We ran r2SCAN+U on BiCrAsO6 (C2, No. 5) and found that its gap slope with pressure is -29.6 meV/GPa, its computed gap slope with log volume is 4.48 eV, its computed least direct gap slope with log volume is 4.44 eV, its log moment slope with log volume is 0.25 and its hydrostatic bulk modulus is 151 GPa.